[LAK on r2SCAN geometries] low-density amorphous InGaZnO4 (5.53 g/cm³), In atom (neighbours O at 2.02, 2.05, 2.13, 2.14 and 2.62 Å; nearest metal Zn at 3.08 Å; 2.41 Å from the defect) at an O vacancy (charge +2; the missing O was bonded to 3 In and 1 Zn; nearest metals In at 2.2 Å, In at 2.4 Å, In at 2.8 Å, In at 3.3 Å and Zn at 3.5 Å) (remark: such values missed their lab check, which had only other elements; a learned potential made the glass; includes a lasting rearrangement of the glass): QCC C_Q for In-115 = -341 MHz, asymmetry parameter of the nuclear quadrupole interaction = 0.30
[HSE06 on r2SCAN geometries] amorphous indium gallium zinc oxide with an atomic ratio of In:Ga:Zn = 5:1:3, In atom (bonded to 5 O; 3.59 Å from the defect) at an O vacancy holding one H (charge +1; as H on metal; the missing O was bonded to 3 In and 1 Ga; nearest metals Ga at 1.8 Å, In at 2.2 Å, In at 2.3 Å, In at 2.3 Å and In at 3.4 Å) (remark: such values missed their lab check, which had only other elements; a learned potential made the glass): QCC C_Q for In-115 = -368 MHz
[r2SCAN] amorphous indium gallium zinc oxide with an atomic ratio of In:Ga:Zn = 2:3:1, In atom (bonded to 6 O at 2.09 to 2.36 Å), defect-free, quenched sample 2 (remark: such values missed their lab check, which had only other elements; a learned potential made the glass): QCC C_Q for In-115 = 127 MHz, asymmetry parameter of the nuclear quadrupole interaction = 0.80
[HSE06 on r2SCAN geometries] amorphous In-Ga-Zn oxide (In:Ga:Zn = 3:1:1), In atom (bonded to 6 O at 2.03 to 2.36 Å), defect-free, quenched sample 2 (remark: such values missed their lab check, which had only other elements; a learned potential made the glass): QCC C_Q for In-115 = -359 MHz
[LAK on r2SCAN geometries] amorphous indium gallium zinc oxide with an atomic ratio of In:Ga:Zn = 3:2:1, In atom (with a share of the trapped electrons; neighbours O at 2.15, 2.22, 2.26, 2.27 and 2.30 Å; nearest metal In at 2.81 Å; 2.7 Å from the defect) at interstitial H (charge -1; as a hydroxyl; nearest metals Zn at 2.3 Å, Ga at 2.5 Å, In at 2.7 Å, In at 2.7 Å and In at 2.7 Å) (remark: such values missed their lab check, which had only other elements; a learned potential made the glass; it may ionize in a larger cell; metals trap two of the electrons, and in HSE06 such forms are almost never as stable as charge +1; includes a lasting rearrangement of the glass): QCC C_Q for In-115 = 172 MHz, asymmetry parameter of the nuclear quadrupole interaction = 0.58
[HSE06 on r2SCAN geometries] amorphous indium gallium zinc oxide with an atomic ratio of In:Ga:Zn = 10:1:1, In atom (neighbours O at 2.08, 2.11, 2.21, 2.23 and 2.43 Å; H at 1.87 Å; nearest metal In at 3.11 Å; 1.87 Å from the defect) at interstitial H (charge -1; as H on metal; nearest metals In at 1.9 Å, In at 2.2 Å, In at 2.6 Å, In at 3.2 Å and In at 3.3 Å) (remark: such values missed their lab check, which had only other elements; a learned potential made the glass; usually not the lowest form at this charge): QCC C_Q for In-115 = 381 MHz, asymmetry parameter of the nuclear quadrupole interaction = 0.56
[LAK on r2SCAN geometries] non-crystalline In-Zn oxide of metal composition In:Zn = 1:3, In atom (bonded to 6 O; 2.79 Å from the defect) at interstitial H (charge -1; as H on metal; nearest metals Zn at 1.6 Å, Zn at 1.7 Å, In at 2.7 Å, Zn at 2.7 Å and In at 2.8 Å) (remark: such values missed their lab check, which had only other elements; a learned potential made the glass; usually not the lowest form at this charge): QCC C_Q for In-115 = -83 MHz
[r2SCAN] amorphous indium gallium zinc oxide with an atomic ratio of In:Ga:Zn = 1:3:2, In atom (bonded to 5 O at 2.03 to 2.40 Å), defect-free, quenched sample 1 (remark: such values missed their lab check, which had only other elements; a learned potential made the glass): QCC C_Q for In-115 = -268 MHz, asymmetry parameter of the nuclear quadrupole interaction = 0.56
[r2SCAN] amorphous indium gallium zinc oxide with an atomic ratio of In:Ga:Zn = 3:1:2, In atom (bonded to 5 O at 2.08 to 2.16 Å), defect-free, quenched sample 7 (remark: such values missed their lab check, which had only other elements; a learned potential made the glass): QCC C_Q for In-115 = 205 MHz, asymmetry parameter of the nuclear quadrupole interaction = 0.39
[HSE06 on r2SCAN geometries] amorphous indium gallium zinc oxide with an atomic ratio of In:Ga:Zn = 4:2:3, In atom (bonded to 5 O; to 6 O without the defect; 2.74 Å from the defect) at an O vacancy (charge +2; the missing O was bonded to 3 In and 1 Ga; nearest metals In at 2.0 Å, In at 2.4 Å, In at 2.7 Å, Ga at 2.9 Å and In at 3.2 Å) (remark: such values missed their lab check, which had only other elements; a learned potential made the glass): QCC C_Q for In-115 = 372 MHz
[r2SCAN] non-crystalline In-Zn oxide of metal composition In:Zn = 2:1, In atom (bonded to 4 O; to 5 O without the defect; 2.15 Å from the defect) at an O vacancy (charge 0; the missing O was bonded to 3 In and 1 Zn; nearest metals In at 1.7 Å, Zn at 1.8 Å, In at 2.2 Å, In at 3.0 Å and In at 3.3 Å) (remark: such values missed their lab check, which had only other elements; a learned potential made the glass; it may ionize in a larger cell): QCC C_Q for In-115 = 217 MHz, asymmetry parameter of the nuclear quadrupole interaction = 0.13
[HSE06 on r2SCAN geometries] non-crystalline In-Ga oxide of metal composition In:Ga = 1:1, In atom (bonded to 5 O and 1 H; to 6 O without the defect; 2.00 Å from the defect) at interstitial H (charge -1; as H on metal; nearest metals Ga at 1.7 Å, In at 2.0 Å, Ga at 2.7 Å, In at 3.3 Å and In at 3.3 Å) (remark: such values missed their lab check, which had only other elements; a learned potential made the glass; usually not the lowest form at this charge): QCC C_Q for In-115 = -355 MHz
[HSE06 on r2SCAN geometries] amorphous In-Ga-Zn oxide (In:Ga:Zn = 5:1:6), In atom (bonded to 5 O and 1 H; to 6 O without the defect; 1.89 Å from the defect) at an O vacancy holding two H (charge 0; as two H on metals; the missing O was bonded to 2 In and 1 Ga; nearest metals Ga at 1.8 Å, In at 2.1 Å, Zn at 3.0 Å, In at 3.2 Å and Zn at 3.4 Å) (remark: such values missed their lab check, which had only other elements; a learned potential made the glass; includes a lasting rearrangement of the glass): QCC C_Q for In-115 = 150 MHz
[HSE06 on r2SCAN geometries] non-crystalline In-Ga oxide of metal composition In:Ga = 3:1, In atom (bonded to 6 O; 3.04 Å from the defect) at an O vacancy holding two H (charge +2; as one H on metal and a hydroxyl; the missing O was bonded to 1 In and 2 Ga; nearest metals Ga at 1.7 Å, Ga at 2.2 Å, In at 2.4 Å, In at 3.2 Å and Ga at 3.4 Å) (remark: such values missed their lab check, which had only other elements; a learned potential made the glass; includes a lasting rearrangement of the glass): QCC C_Q for In-115 = -219 MHz
[LAK on r2SCAN geometries] amorphous In-Ga-Zn oxide (In:Ga:Zn = 4:1:1), In atom (bonded to 6 O; 3.95 Å from the defect) at interstitial H (charge -1; as H on metal; nearest metals In at 1.9 Å, Zn at 2.0 Å, In at 2.0 Å, Ga at 3.2 Å and In at 3.5 Å) (remark: such values missed their lab check, which had only other elements; a learned potential made the glass; usually not the lowest form at this charge): QCC C_Q for In-115 = 172 MHz
[r2SCAN] amorphous indium gallium zinc oxide with an atomic ratio of In:Ga:Zn = 2:1:1, In atom (bonded to 6 O at 2.19 to 2.27 Å), defect-free, quenched sample 3 (remark: such values missed their lab check, which had only other elements; a learned potential made the glass): QCC C_Q for In-115 = -109 MHz, asymmetry parameter of the nuclear quadrupole interaction = 0.52
[r2SCAN] amorphous In-Ga-Zn oxide (In:Ga:Zn = 1:1:2), In atom (bonded to 6 O at 2.04 to 2.30 Å), defect-free, quenched sample 2 (remark: such values missed their lab check, which had only other elements; a learned potential made the glass): QCC C_Q for In-115 = -300 MHz, asymmetry parameter of the nuclear quadrupole interaction = 0.59
[HSE06 on r2SCAN geometries] amorphous In2O3 (a-In2O3), In atom (bonded to 5 O at 2.05 to 2.20 Å), defect-free, quenched sample 3 (remark: such values missed their lab check, which had only other elements; a learned potential made the glass): QCC C_Q for In-115 = -195 MHz